Simulation summary

crystal; space group; system; method; remark; result
cubic boron nitride; -; missing boron atom, charge 0, spin 3/2, about Td symmetry, nucleus: N with 3 B at 1.52 Å, with the most spin, mean of 4 alike; hybrid DFT (HSE06); -; "isotropic part of the nitrogen-14 hyperfine tensor 17.8 MHz; b(¹⁴N) in A∥ = a + 2b 10.8 MHz; ¹⁴N quadrupole coupling constant e²qQ/h 2.21 MHz; asymmetry of the EFG tensor 0.00; Voronoi atomic spin population ρ 0.609 electrons; PAW-sphere s spin population of the atom 0.027 electrons"
C6H6N3⁺ in water; -; "singlet, protonated at ring N ×2; ligand, in any protonation state: benzotriazole"; ωB97M-V/SMD//B3LYP-D4 with no outer waters; -; "HOMO eigenvalue -9.741 eV; ε_LUMO (orbital may be diffuse) -0.346 eV; ΔG_solv (implicit solvent) -253.1 kJ/mol; μ (center-of-mass origin) 2.50 D"
amorphous Ga-Zn mixed oxide with a molar Ga-to-Zn ratio of 5:1; -; Ga atom (bonded to 4 O at 1.80 to 1.89 Å), non-defective cell, melt-quench realization 1; r2SCAN with semicore states; "such values missed their lab check; a learned potential made the glass"; ⁷¹Ga C_Q 9.1 MHz
bare Cu(111); -; "reaction IiPr → C9H15N2* + H* (by C-H scission; IiPr = 1,3-diisopropylimidazol-2-ylidene), 1.48 nm² cell"; r2SCAN+rVV10; -; "Bader partial charge on the reacting C atom in the transition-state structure 0.23 e; Bader partial charge on the reacting H atom in the transition-state structure -0.12 e"
monoclinic IGZO; P2/m; hydrogen at an interstitial site adjacent to a native oxygen interstitial, Ga and Zn ordered in rows, charge 0, spin 1/2, about C1 symmetry, nucleus: O with 1 H at 0.97 Å, 1 Ga at 1.86 Å and 2 Zn at 1.97 to 2.20 Å, part of the defect, 2.23 Å from the atom with the most spin; hybrid DFT (HSE06); this charge is never the stable one; "isotropic hyperfine interaction with the oxygen-17 nucleus -39.5 MHz; ¹⁷O axial hyperfine parameter b with A∥ = a + 2b -23.6 MHz; ¹⁷O nuclear quadrupole coupling e²Qq/h -5.25 MHz; asymmetry of the EFG tensor 0.25; Voronoi atomic spin population ρ 0.121 electrons; PAW-sphere s spin population of the atom 0.006 electrons"
(2×2)-O/Ru(0001) (0.25 ML, hcp hollow); -; "surface Ru atom (bonded to 9 Ru, and to N of the adsorbate; 1.2 Å below the adsorbate-free surface's top heavy atom) beside adsorbed atomic N, coverage = 0.99/nm2"; r2SCAN+rVV10; -; "minimum Ru–Ru bond length 2.60 Å; maximum Ru–Ru bond length 2.78 Å; Ru–N bond length to the adsorbate 1.87 Å"
4H-SiC(0001), with one H on each top Si atom, after replacing 12.2 H per nm² by F; -; removal of one surface atom as CF4(g), 0.98 nm² slab cell; RPBE//r2SCAN+rVV10; "not checked against measurements; a rebuilt layer, which a real surface needn't reach; an upper bound; on the hexagonally stacked one of this polytype's two terraces"; lowest-energy removal cost among the sites examined, any ligands taken off the surface 12.88 eV
pristine (100) surface of TiN; -; "MoCl5 adsorbed on a full inhibitor layer of acetylacetone (enol) (bound by Hacac → C5H7O2* + ½ H2; 3.4 per nm²), in-plane cell area 1.78 nm²"; optB88-vdW//r2SCAN+rVV10; "not checked against measurements; the adsorbed precursor is ionized, so this holds only at about one per cell"; molecular adsorption energy, E(surface + molecule) − E(surface) − E(molecule) -2.14 eV
a-In–Ga–Zn–O with cation ratio In:Ga:Zn = 4:2:3; -; O atom (bonded to 1 In and 2 Ga at 1.82 to 2.24 Å), non-defective cell, melt-quench realization 4; r2SCAN with semicore states; "such values missed their lab check; a learned potential made the glass"; ¹⁷O NMR quadrupolar coupling parameter C_Q 5.17 MHz
clean Ge(001) 2×1; -; "reaction SiH3CH3(g) → SiH2CH3* + H* (dissociative adsorption; SiH2CH3 goes to the Ge atom and H to the B atom) at the two atoms of one dimer (bare Ge and bare B), in-plane supercell area 2.56 nm²"; transition-state theory on r2SCAN+rVV10; "this method missed its lab check on barriers; a barrierless path may exist; a higher saddle may lie on the way; a lower path may exist; the saddle covers only a later part of the step; the saddle may be that of another motion"; "log10 r (r in s⁻¹ per free site), from the gas phase at 1 Torr and 500 °C 4.7; log10[k(300 °C)/s⁻¹], starting from the first state of the path 11.9; log10[k(400 °C)/s⁻¹], starting from the first state of the path 12.0; log10[k(500 °C)/s⁻¹], starting from the first state of the path 12.1"
α-cristobalite SiO2(101) with 2.4 OSiMe3 and 2.4 OH per nm²; -; "C atom (in C6H10; bonded to 3 H and C; one of 2 alike) of reacted 3-hexyne (turned into C7H13 (with CH3 from the slab, on Si)), coverage 0.61 per nm²"; HSE06 ΔSCF on r2SCAN+rVV10 geometries; "its lab check passed, but had no case like this; one of several forms of this termination; other products may be lower"; C 1s core-electron binding energy (CEBE) from the adsorbate-free substrate's vacuum level on a scale anchored to one measured line 289.13 eV
reaction Al(EtCp)Cl2* → AlCl2* + (EtCp)* on Al/Co-terminated CoAl(110); -; -; harmonic transition-state theory on RPBE//rev-vdW-DF2; the program warned about an electronic state; "log10(kf/s⁻¹) at 200 °C 10.2; log10(kf/s⁻¹) at 300 °C 10.8; log10(kf/s⁻¹) at 400 °C 11.2; log₁₀(k_−1/s⁻¹), reverse step, per site with θ = 1 for each reacting adsorbate, T = 300 °C 8.7; log10 of the reactive sticking coefficient at 300 °C 0.0"
gas-phase reaction HfEt(NMe2)3 → Hf(NMe2)3 + Et; -; -; a collision-limit estimate on CCSD(T)//PBE0-D3(BJ); not checked against measurements; "log10(k∞,max/s⁻¹) at 200 °C -14.6; log10(k∞,max/s⁻¹) at 300 °C -8.7; log10(k∞,max/s⁻¹) at 400 °C -4.5"
perovskite-type CaTiO3 in which magnesium replaces 1 of the calcium atoms in 8 formula units; -; stress-free, space group Pm, pseudocubic axes a ≤ b ≤ c; r2SCAN+rVV10; "not checked against measurements; the cell is polar, so this may be a frozen ferroelectric's response; includes local shifts around the defects"; ionic polarization calculated from formal charges 12.5 μC cm⁻²
OH-terminated amorphous HfO2 (6.7 OH nm⁻²); -; reaction CF3C2H4SH → C3H4F3S* + H* (by S-H scission), in-plane cell area 1.19 nm²; r2SCAN+rVV10; one patch of a glass that a learned potential made; "H–O separation at the saddle point for the bond that forms 1.24 Å; S–Hf separation at the saddle point for the bond that forms 2.73 Å; dTS(S–H) of the bond cleaved in the reaction 1.63 Å; lower bound on the saddle-point imaginary frequency 442 1/cm"
film of HfO2 on SiO2-covered Si(110); -; mean line of the regular O atoms inside the amorphous HfO2 in a stack; PBEsol ΔSCF on HSE06 geometries; "one small model of the interface; includes this model's interface dipole"; O 1s peak position in binding energy (zero at the Si VBM, one-point experimental calibration) 530.68 eV